Simulation summary

At the r2SCAN+rVV10 level, the band of the antisymmetric deformation of CH3 bonded to Al (4 modes per cell) at the reacting site before the step AlMe2* → AlMe* + Me* (earlier: AlMe3 monomer dissociates at its bond to Me) on bare amorphous InGaZnO4 (1.2 nm² cell) (remark: not checked against measurements; one small patch, and a learned potential made the glass) shows an IR intensity per cell with the field normal to the surface of 3.6 km/mol.

According to GGA-PBEsol, the band of the Si-O stretch of OH bonded to Si (mixed with the motion of the slab's own bonds; the higher in wavenumber of 2 such; 2 modes per cell) at the reacting site after the step O-H* + Mo(NtBu)2(NMe2)2 → O-Mo(NtBu)2(NMe2)* + HNMe2 on hydroxylated (101) face of α-cristobalite SiO2 with 4.9 OH nm⁻² present as single silanols (1.6 nm² cell) (remark: not checked against measurements; the product may have lower forms; rough, from few k-points) has a sum of the two in-plane components of the infrared intensity per cell of 240 km/mol.

At the r2SCAN+rVV10 level, the band of the Hf-O stretch of O bonded to Hf and Mo (mixed with the Mo-O stretch of O bonded to three Hf and Mo; Hf-O stretch of O bonded to two Hf and Mo; one mode per cell) at the reacting site after the step MoO2Cl2 → MoO2Cl* + Cl* on bare monoclinic HfO2(-111) (1.3 nm² cell) (remark: not checked against measurements; the product may have lower forms) shows an IR intensity per cell with the field normal to the surface of 28 km/mol.

At the GGA-PBEsol level, the band of the symmetric Si-B stretch of BH2 bonded to two Si (one mode per cell) at the reacting site after the step B2H6(g) → BH3* + BH3(g) (at the two atoms of one dimer (bare Si and bare Si)) on Si(001)-(2×1) surface terminated with hydrogen except at the reaction site (2.4 nm² cell) (remark: not checked against measurements; the product may have lower forms) shows an IR intensity per cell with the field normal to the surface of 0.9 km/mol.

At the GGA-PBEsol level, the band of the antisymmetric Mo-C stretch of C bonded to Mo and O (mixed with the skeletal bend at C bonded to Mo and O; 2 modes per cell) at the reacting site after the step Mo(CO)6 → Mo(CO)5* + CO* on clean W(110) (1.1 nm² cell) (remark: not checked against measurements; the product may have lower forms) shows an IR intensity per cell with the field normal to the surface of 0.3 km/mol.

At the r2SCAN+rVV10 level, the band of the antisymmetric deformation of CH3 bonded to Al and Rh (the lower in wavenumber of 2 such; one mode per cell) at the reacting site before the step Cl* + AlMe2* → AlMe2Cl (earlier: AlMe2Cl monomer dissociates at its bond to Cl) on clean Rh(111) (1.0 nm² cell) (remark: not checked against measurements) shows an IR intensity per cell with the field normal to the surface of 0.0 km/mol.

At the GGA-PBEsol level, the band of the bend of OH bonded to Si (2 modes per cell) at the reacting site before the step O-H* + SiMe3(NMe2) → O-SiMe3* + HNMe2 on (0001) face of beta-Si3N4 carrying 6.0 OH sites and 6.0 NH sites per nm² (1.5 nm² cell) (remark: not checked against measurements) shows an IR intensity per cell with the field normal to the surface of 53 km/mol.

At the rev-vdW-DF2 level, the band of the up-and-down vibration of H bonded to three Ru (one mode per cell) at the reacting site after the step Pt(MeCp)Me3 → C9H15Pt* + H* (Pt(MeCp)Me3 dissociates at a C-H bond of the ring's methyl) on clean Ru(0001) (1.0 nm² cell) (remark: not checked against measurements; the product may have lower forms) shows an IR intensity per cell with the field normal to the surface of 0.1 km/mol.

At the rev-vdW-DF2 level, the band of the Ge-H stretch of GeH bonded to three Ge (2 modes per cell) beside the reacting site before the step B2H6(g) → BH3* + BH3(g) (at two bonded surface atoms (bare Ge and bare Ge)) on otherwise H-covered Ge(110) (1.4 nm² cell) (remark: not checked against measurements) shows an IR intensity per cell with the field normal to the surface of 28 km/mol.

According to GGA-PBEsol, the band of the rock of CH3 bonded to N (mixed with the antisymmetric N-C stretch of CH3 bonded to N; the lower in wavenumber of 2 such; 12 modes per cell) at the reacting site after the step Hf(NMe2)4 → Hf(NMe2)3* + NMe2* on bare AlN(10-10) surface with no adsorbates (0.9 nm² cell) (remark: not checked against measurements; the product may have lower forms; rough, from few k-points) has a sum of the two in-plane components of the infrared intensity per cell of 350 km/mol.

At the GGA-PBEsol level, the band of the bend of CH bonded to two C and Ru (mixed with the bend of OH bonded to two Al; the 5th highest in wavenumber of 5 such; 6 modes per cell) at the reacting site after the step O-H* + RuCp2 → O-Ru(C5H5)* + CpH on hydroxylated α-Al2O3(0001) surface with 15.3 bridging OH groups per nm² (1.4 nm² cell) (remark: not checked against measurements; the product may have lower forms; rough, from few k-points) shows a sum of the two in-plane components of the infrared intensity per cell of 360 km/mol.

According to GGA-PBEsol, the band of the antisymmetric C-H stretch of CH2 bonded to two C (2 modes per cell) at the reacting site after the step Ru(EtCp)2 → C14H17Ru* + H* (Ru(EtCp)2 dissociates at a C-H bond of an ethyl's CH3) on clean Ir(111) (1.0 nm² cell) (remark: not checked against measurements; the product may have lower forms) has an IR intensity per cell with the field normal to the surface of 3.3 km/mol.